{"formula": "V2Re", "sg": "I4/mmm, No. 139", "xc": "r²SCAN", "shear modulus of elasticity [GPa]": 128, "elastic modulus (E) [GPa]": 330}